Q: What does HSE06+D3 give for an atomically thin sheet of SrS$_{2}$O$_{6}$ (#146) (2-layer) (remark: doubtful: the cells may differ in a second way, such as a distortion that only some of them made, so their differences needn't come from the stated change)?
A: The computed band gap is 7.21 eV.

Task: estimate the r2SCAN+SOC result for the (001) facet of RhPt$_{8}$Al$_{2}$ (#12) (11.8 Å thick).
Answer: computed band gap 0.00 eV

Task: estimate the HISS result for the (11$\bar{2}$0) facet of Mg$_{2}$NiO$_{3}$ (#164) (7.5 Å thick).
Answer: computed band gap 3.28 eV

Q: What does HSE06 hybrid DFT give for Sc3MnS4 (Pm-3m)?
A: The computed band gap is 0.00 eV.